DFT results

| crystal | system | theory | remark | areal density of Al(film)–Ir(electrode) contacts [per nm²] | smallest interatomic separation between film-side Al and electrode-side Ir [Å] | average length of interfacial contacts between Al atoms of the film and Ir atoms of the electrode [Å] |
|---|---|---|---|---|---|---|
| wurtzite Al0.86Sc0.14N(0001) capacitor with short-circuited Ir(111) electrodes | 8 cation planes thick, ordered alloy with zigzag chains of the rarer cation, fcc Ir strained to fit the film, abrupt single-domain model, at the interface the polarization points away from | r²SCAN+rVV10 | not checked against measurements | 11.5 | 2.84 | 2.91 |